V$_3$Ir$_5$ (Amm2, #38) / LDA (remark: doubtful: it includes the strain energy of another functional's geometry) / ΔH$_f$: -0.50 eV/atom
Sc$_2$S$_3$(010) slab (C2/c, #15), 5.4-Å-thick slab / N12 (remark: doubtful: it includes the strain energy of another functional's geometry) / specific surface energy: 0.42 J/m²
MnAsSe$_2$S$_2$ (P$\bar{1}$, #2) / r2SCAN+rVV10 / net spin moment: 0.39 μB per atom
BiSbTe3 (Pmn21), sheet, 1 layer / rVV10 / computed direct band gap: 0.967 eV
AuAg$_2$ (Immm, #71) / r²SCAN / near-Fermi-level density of states (DOS, window half-width ≈ 0.4 eV): 0.266 states/eV per atom
Sc5GeS5 (C2/m) / r²SCAN / ΔH$_f$: -2.01 eV/atom
Ge$_2$SnN$_4$ (R3m, #160) / PBEsol / average volume per atom: 11.1 A^3/atom
SnAs(10$\bar{1}$0) slab (P6$_3$/mmc, #194), 6.9-Å-thick slab / PBEsol / workfunction: 4.73 eV